Simulation summary

MACE-MPA-0 (machine-learned potential) gives Bi$_{\mathrm{As}}$ (site 2 of 2) in Ga$_7$P$_3$As$_4$ (space group R3) (1 in every 8 substituted) a substitution energy of 1.29 eV.
PBEsol predicts that a neutral Cd vacancy (site 1 of 3) in Mg2Cd3Se2Te3 (space group Imm2) (30-atom cell) (remark: doubtful: the moment doesn't fit the electron count, so bands are partly filled on this k-mesh) has a net spin moment of the cell of 0.767 μB and a largest spin moment on one atom of 0.128 μB.
HISS gives Ni$_2$ZrLaGe$_2$(11$\bar{2}$0) (space group P$\bar{3}$m1) (film thickness 8.3 Å) a work function of 3.94 eV.
PET-MAD-S 1.6 (machine-learned potential) predicts that Nb3Al2 (space group P4/mbm) has a shear modulus (Hill average) of 91.97 GPa, a Young's modulus (Hill average) of 228.0 GPa, an elastic constant C11 of 250.5 GPa, an elastic constant C12 of 90.06 GPa, an elastic constant C13 of 104.0 GPa and an elastic constant C33 of 217.7 GPa.
Experimentally, undoped LuPO4 (I41/amd) has a band gap of 8.27 eV (approximate value). r²SCAN+D3(BJ)-ATM gives Ba$_{\mathrm{Lu}}$ in scheelite LuPO$_4$ (1 in every 4 substituted) a calculated widest gap near the Fermi level of 5.207 eV and a calculated gap between filled and empty levels of 0.303 eV.
AM05 predicts that Ga$_6$Mg$_2$Ba(100) (space group Immm) (film thickness 6.5 Å) has a density of states within about 0.2 eV of the Fermi level of 0.524 states/eV per atom.
r²SCAN+rVV10 predicts that Mo$_2$Br$_7$Cl (space group Cm) has a formation energy of -0.92 eV/atom.
BLYP predicts that a (101) slab of Ru$_2$BaAs$_2$ (thickness t ≈ 8 Å (ordered-cell indices)) has a work function of 3.89 eV.